Compound, Space group, Case, Functional, Result
alpha-Ge3N4, -, uniaxial strain ε = +2.4% along [0001], HSE06@PBE, calculated direct band gap 3.727 eV
hexagonal SrNaP, "P-62m, #189", +1% (0001) biaxial strain, PET-MAD-S 1.6 (machine-learned potential), strain energy Es 1.294 meV per atom; average of the two in-plane principal stresses (tension taken as positive) 0.807 GPa
tetragonal KRbCl2, "P4/mmm, #123", -, r2SCAN, calculated energy band gap 5.4 eV
cubic Ti2SrBaO6, "Fm-3m, #225", uniaxial strain ε = -0.75% along [111], PBEsol, a-axis lattice constant 7.866 Å; mass per unit volume 5.688 g cm⁻³; average distance from each atom to its closest neighbor 2.128 Å; shortest bond length from Sr to its first coordination sphere 2.772 Å; distance from Sr to its farthest first-shell neighbor 2.789 Å; average strain perpendicular to the loading direction 0.174 %